Simulation summary

We ran r2SCAN on C on O's site next to N on O's site in beta-Ga2O3 in C2/m (in its lowest form at each charge) (remark: its two charges lie on unlike sites or axes; not checked against measurements) and found that its (+/-) defect level above the top of the valence band is 1.84 eV, its shift per unit pressure of the (+1/-1) defect level measured from the valence band edge, E_T − E_V is 0 meV/GPa and its ∂(E_CBM − ε(+1/-1))/∂P is 45 meV/GPa. We ran rev-vdW-DF2 on the reaction Al(Me-amd)(CH3)2* → Al(Me-amd)(CH3)* + CH3* on Ru(0001) (Me-amd: N,N'-dimethylacetamidinate) (remark: this method missed its lab check; a bond is so stretched that an adsorbate may be little more than its pieces) and found that its activation barrier relative to the adsorbed reactant is 0.10 eV. When an O atom (bonded to 1 In, 2 Ga and 1 Zn at 1.90 to 2.28 Å) in low-density a-InGaZnO₄ model with ρ = 5.24 g·cm⁻³ (defect-free, quenched sample 2) is calculated with r2SCAN with semicore states (remark: such values missed their lab check; a learned potential made the glass), the ¹⁷O C_Q is 4.67 MHz. When the reaction OH* + APTES → C9H22NO3Si* + H2O (APTES = (3-aminopropyl)triethoxysilane) on a-Al₂O₃ slab with 7.2 surface OH per nm² (1.11 nm² cell, gas at 10 Pa) is calculated with transition-state theory on rev-vdW-DF2//r2SCAN+rVV10 (remark: this method missed its lab check on sticking probabilities; a lower path may exist; crowded by its periodic images; one patch of a glass that a learned potential made; the slab has a lower form; with estimated vibrations), the lg(k/s⁻¹) for the reaction starting from the adsorbed state, 250 °C is -2.1. When a free-standing (001) film of 5 cation layers cut from anatase (I41/amd) TiO2 (bare) is calculated with r2SCAN on r2SCAN+rVV10 geometries (remark: not checked against measurements), the surface energy σ (mean of both faces) is 1.18 J/m2 and the absolute difference in E_vac between the top and bottom surfaces is 0.00 eV. We ran RPBE on a single Pt adatom at a densely packed step edge of Mo(110) (remark: the same calculation in r2SCAN+rVV10 missed its lab check on barriers) and found that its activation energy for adatom hopping on the upper terrace is 0.528 eV, its E_a for hopping along the step foot is 0.386 eV, its barrier for adatom descent by rolling over the step edge, from the upper-edge site is 0.565 eV, its Ehrlich–Schwoebel barrier for hopping (step-descent saddle energy minus terrace saddle energy) is 0.151 eV, its downhill exchange barrier at the step, from the upper edge is 0.891 eV and its E_ES (exchange), descent saddle relative to terrace saddle is 0.477 eV. We ran DD-PBE0 on r2SCAN+rVV10 geometries on perovskite (CaTiO₃)_8 containing 3 substitutional Sn at Ti positions (one quasi-random cell, stress-free, space group P1) (remark: not checked against measurements) and found that its calculated band gap E_g is 4.35 eV. We ran r2SCAN+rVV10 on single Nb atom on freestanding pristine hexagonal bilayer SiO₂ (at the transition state for passing through) and found that its atom–sheet distance, measured from the sheet's mid-plane is 1.13 Å, its Bader charge of Nb is 0.33 e, its Hirshfeld moment on Nb is 3.81 μ_B, its spin moment of the whole cell (N↑ − N↓) is 5 μ_B, its minimum Nb–O separation is 2.40 Å and its minimum Nb–Si separation is 3.01 Å. When a pair of neutral Al and Cl atoms in vacuum (lowest electronic state found, head-on collision, by centre-of-mass energy) is calculated with scalar-relativistic PBE0 (remark: not checked against measurements), the closest-approach distance at 1 eV is 1.548 Å, the closest-approach distance at 3 eV is 1.494 Å, the closest-approach distance at 10 eV is 1.366 Å, the closest-approach distance at 30 eV is 1.173 Å, the closest-approach distance at 100 eV is 0.876 Å and the closest-approach distance at 300 eV is 0.622 Å. We ran LAK on interstitial N in a stack of amorphous Al₂O₃ between Mo(110) electrodes with 6.2 more O per nm² (1.3 Å from the electrode's outer plane at interface 1, 8.9×10¹³ per cm²) (remark: one site in one model; the defect moves or rebonds away from this site; only its sign was checked against measurements) and found that its electron Schottky barrier shift (positive if the effective work function rises) is 0.38 eV. We ran rev-vdW-DF2 on r2SCAN+rVV10 geometries on Ti adatom on free-standing DV-graphene with 4 rim C atoms exchanged for O (remark: not checked against measurements; leaving the opening costs more; a lower state that displaces an atom of the sheet isn't counted) and found that its through-plane migration barrier across the sheet from the deepest site is 2.54 eV. We ran transition-state theory on r2SCAN+rVV10 on the reaction [C2F3O2]* + HfCp(NMe2)3 → NMe2* + [C2F3O2]Hf(C5H5)(NMe2)2* (HfCp(NMe2)3 = (cyclopentadienyl)tris(dimethylamido)hafnium) at a full inhibitor layer of CF3COOH (bound by CF3COOH → C2O2F3* + ½ H2; 6.1 per nm²), less one molecule per cell, on clean (111) surface of copper (1.48 nm² cell, gas at 10 Pa) (remark: not checked against measurements; from a constrained structure, not a true saddle; the adsorbed precursor is ionized, so this holds only at about one per cell; with estimated vibrations) and found that its log10 of the prefactor of the reaction from the adsorbed state in s⁻¹ at 250 °C is 12.7 and its lg(k/s⁻¹) for the reaction starting from the adsorbed state, 250 °C is -3.6. We ran r2SCAN on an O atom (bonded to 1 In, 1 Ga and 1 Zn; 2.93 Å from the defect) at interstitial H (charge -1; as H on metal; nearest metals In at 1.9 Å, In at 1.9 Å, In at 2.9 Å, Zn at 3.3 Å and Ga at 3.4 Å) in a-InGaZnO (In:Ga:Zn = 2:1:1) (remark: not checked against measurements; a learned potential made the glass; usually not the lowest form at this charge; without the cell's charged background, about 0.2 eV higher per unit of positive charge; with the core hole its sign may differ) and found that its initial-state ΔBE(O 1s) vs. the O mean in the defect-free film is -0.22 eV and its initial-state O 1s core-level shift (CLS) from the same atom's binding energy in the pristine structure is -0.16 eV. We ran HISS on As_Hf in m-HfO₂ (net spin 0 μB at charge -3 and 1 μB at charge -4) (remark: one charge is never the lowest (negative U); the same atoms are lower as another defect; it has rearranged away from the named sites; this method missed its lab check) and found that its (3-/4-) defect level above the top of the valence band is 6.29 eV and its (3-/4-) defect level below the bottom of the conduction band is 0.28 eV. When S substituting for Si at the (011) twin boundary in C54 TiSi2 (3.53 solute atoms per nm², with a the shortest axis and c the longest) is calculated with PBEsol + Landauer transport (remark: the same calculation in r2SCAN missed its lab check on pure metals' clean boundaries; the solute hardly binds there; the solute's site lies off the boundary plane; may not be converged), the added area-specific resistance vs. the undoped boundary is 0.535 fΩ m², the AR is 1.32 fΩ m², the average reflection probability R is 44.6 % and the areal Landauer conductance is 0.3384 ×10¹⁵ S/m². When the dissociative attachment process e + CrO₂ → O⁻ + CrO in the gas phase is calculated with B2GP-PLYP-D3(BJ)//ωB97X-D3(BJ) (remark: not checked against measurements; the double hybrid and the other functionals disagree; spin-contaminated), the thermochemical threshold at 0 K is 4.67 eV. When the reaction TiBr2* + H* → TiBr* + HBr* on Al-terminated Al3Ti(110) is calculated with harmonic transition-state theory on rev-vdW-DF2 (remark: this method missed its lab check on barriers), the log10 of the site-normalized forward rate constant in s⁻¹ at unit coverages, 200 °C is -9.8, the log10 of the site-normalized forward rate constant in s⁻¹ at unit coverages, 300 °C is -5.7 and the log10 of the site-normalized forward rate constant in s⁻¹ at unit coverages, 400 °C is -2.8. We ran r2SCAN+rVV10 on aniline adsorbed on dried amorphous SiO₂ surface exposing strained Si sites (free OH density 1.4 nm⁻²) (1.45 nm² cell) (remark: one patch of a glass that a learned potential made; the slab has a lower form) and found that its shortest adsorbate–surface N–Si distance (N of the adsorbate, Si of the surface) is 1.92 Å, its shortest adsorbate–surface H–O distance (H of the adsorbate, O of the surface) is 2.27 Å, its relative lengthening of the molecule's most elongated N-C bond upon adsorption is 5 % and its adsorbate net charge from Bader analysis is 0.08 e. When O vacancy with added H near the amorphous Al₂O₃/amorphous InGaZn₄O₇ interface (0.1 Å into the amorphous Al2O3 from interface 1) is calculated with HSE06 (remark: one site in one model; a nearby site is lower; a lower state of another sort isn't counted; a lower structure may be missing; not checked against measurements), the energy gain on capture of a free H atom (positive if bound), Fermi level at the a-InGaZn₄O₇ conduction band minimum is 2.68 eV. We ran r2SCAN+rVV10 on gadolinium-doped Hf₀.₅Zr₀.₅O₂ in the polar Pca2_1 phase, Gd on 6.25% of cation sites with compensating V_O on 1.56% of O sites (clamped to the polar phase's (001) plane at +1% biaxial strain, in its own lowest orientation, one quasi-random Hf15Zr15Gd2O63 cell) and found that its average Bader charge of Gd is 2.20 e, its average Bader charge of Hf is 2.73 e, its average Bader charge of Zr is 2.69 e and its average Bader charge of O is -1.36 e. When the first transition state in the aqueous cleavage of the Si-N bond of Si(NH2)3-N(CH3)2 (a cluster model of SiCN) by HF2⁻ (3 further explicit waters, etchant at 1 mol/L, associative path; at this point: Si-F forms) is calculated with ωB97M-V/SMD//B3LYP-D4, the Si-N WBO (bond to leaving group) is 0.48, the q_IAO(central Si) is 1.73 e, the charge of the departing N atom in the intrinsic atomic orbital basis is -0.49 e and the WBI(Si–F, forming) is 0.18. We ran r2SCAN+rVV10 on rescaled rev-vdW-DF2 geometries on Ir substituting for one Al atom at a depth of 4.2 Å in Al/Ni-terminated NiAl(110) (remark: the same calculation in rev-vdW-DF2 missed its lab check on pure metals) and found that its substitutional energy of Ir at the Al site (μ_Ir and μ_Al from the pure solids) is 1.53 eV. We ran r2SCAN+rVV10//rev-vdW-DF2 on the reaction Ni(CH2CHCH2)2(g) + SiH3N(CH3)2(g) → NiSi(s) + 2 CH3CHCH2(g) + HN(CH3)2(g) (remark: this method missed its lab check, putting depositions too far uphill) and found that its reaction energy without zero-point or thermal corrections is -2.62 eV, its Gibbs free energy of reaction at 200 °C and 1 bar partial pressure of each gas is -3.16 eV, its Gibbs free energy of reaction at 300 °C and 1 bar partial pressure of each gas is -3.32 eV and its Gibbs free energy of reaction at 400 °C and 1 bar partial pressure of each gas is -3.47 eV. When the SiH₂ adsorbate on Rh(211) is calculated with r2SCAN+rVV10//rev-vdW-DF2 (remark: the same calculation in rev-vdW-DF2 missed its lab check; some starts fell apart, so it may be short-lived; the slab's lower magnetic state isn't used), the reaction energy of formation from gaseous SiH₄ and gaseous H₂ is -2.40 eV.